Computed values

Compound; Case; Functional; Remark; log10 of the equilibrium fractional coverage by the intact molecule at 250 °C, ignoring reactions
amorphous SiO2 with a methylated surface, used as a model of SiOCH, having 2.8 Si-CH3 and 1.4 OH per square nanometer; triethylaluminium adsorbed, 1.45 nm² cell, gas at 10 Pa; transition-state theory on rev-vdW-DF2//r²SCAN+rVV10; "not checked against measurements; one patch of a glass that a learned potential made; the slab may have a lower form"; -6.6